Simulation summary

ωB97M-V/SMD//B3LYP-D4 gives the wet-etch step in which aqueous OH⁻ breaks the Ge-Sn bond of the GeSn cluster model GeF3-SnH3 (3 extra explicit H2O, [etchant] = 1 M, associative pathway) (remark: this method missed its lab check) an electronic energy of the fourth transition state relative to the separated reactants (H transfer) of -20.7 kJ/mol and an electronic energy of the product complex relative to the separated reactants of -117.4 kJ/mol.
ωB97M-V/SMD//B3LYP-D4 predicts that Ge–O bond breaking by HCl(aq) in the oxide of SiGe modeled as a GeF3-OSiH3 cluster (microsolvated by 3 additional H2O, c(preassociated etchant) = 1 mol/L, associative path) (remark: this method missed its lab check) has an electronic energy of the fourth transition state relative to the separated reactants (H transfer) of -85.8 kJ/mol, an electronic energy of the fourth intermediate relative to the separated reactants (adduct) of -85.0 kJ/mol, an electronic energy of the fifth transition state relative to the separated reactants (Ge-O breaks) of -64.8 kJ/mol and an electronic energy of the product complex relative to the separated reactants of -104.5 kJ/mol.
ωB97M-V/SMD//B3LYP-D4 gives the aqueous cleavage of the Si-C bond of Si(CH2SiH3)2(OH)-CH2SiH3 (a cluster model of SiC or SiCO) by acid hydrolysis with H3O⁺ (3 further explicit waters, etchant at 1 mol/L, dissociative path) (remark: this method missed its lab check; no saddle was found, so a constrained structure stands in for it; probably too high, as the hydronium must stay beside the bond) an electronic energy of the fourth transition state relative to the separated reactants (Si-O forms and H transfer) of 51.8 kJ/mol.
ωB97M-V/SMD//B3LYP-D4 gives the aqueous cleavage of the Si-N bond of Si(NH2)2F-NH2 (a cluster model of silicon nitride) by acid hydrolysis with H3O⁺ (3 further explicit waters, etchant at 1 mol/L, associative path) (remark: this method missed its lab check; the vibrations don't confirm a saddle) an electronic energy of the fourth transition state relative to the separated reactants (Si-O forms) of -133.7 kJ/mol.
ωB97M-V/SMD//B3LYP-D4 gives the reaction of SiF3-NH2 (SiN cluster model) with liquid water to break the Si-N bond (neat H₂O, associative path, 3 added explicit H₂O) (remark: this method missed its lab check) an electronic energy of the fourth transition state relative to the separated reactants (Si-N breaks) of -54.4 kJ/mol and an electronic energy of the product complex relative to the separated reactants of -139.9 kJ/mol.
ωB97M-V/SMD//B3LYP-D4 gives the Si-N bond-breaking step in wet etching of hydrogen-rich nitride or polysilazane by water alone (cluster model SiH2(NH2)-NHSiH3) (neat H₂O, associative path, 3 added explicit H₂O) (remark: this method missed its lab check; no saddle was found, so a constrained structure stands in for it) an electronic energy of the fourth transition state relative to the separated reactants (Si-N breaks) of -34.4 kJ/mol.
ωB97M-V/SMD//B3LYP-D4 predicts that the aqueous cleavage of the Si-Ge bond of Si(OSiH3)(GeH3)2-GeH3 (a cluster model of SiGe under its native oxide) by HF2⁻ (3 further explicit waters, etchant at 1 mol/L, associative path) (remark: this method missed its lab check) has an electronic energy of the fourth transition state relative to the separated reactants (2 H transfers) of -12.3 kJ/mol and an electronic energy of the product complex relative to the separated reactants of -138.9 kJ/mol.
ωB97M-V/SMD//B3LYP-D4 predicts that the aqueous cleavage of the Si-O bond of SiF3-OSi(NH2)3 (a cluster model of silicon oxynitride) by F⁻ (3 further explicit waters, etchant at 1 mol/L, associative path) (remark: this method missed its lab check) has an electronic energy of the fourth transition state relative to the separated reactants (Si-O breaks) of -64.4 kJ/mol and an electronic energy of the product complex relative to the separated reactants of -105.7 kJ/mol.